According to a mean-field microkinetic model on rev-vdW-DF2 (worse than guessing on published processes), thermal ALD of Rh on Rh(111) using RhH(PF$_{3}$)$_{4}$ and HCHO (doses: 10 Pa for 2 s then 100 Pa for 10 s, with 5 s purges) (remark: this model missed its lab check; no growth of Rh, with solid C favoured; that may be false, as this functional puts deposition too far uphill) has a net Rh growth per cycle (100 °C) of 0.0074 atoms/nm².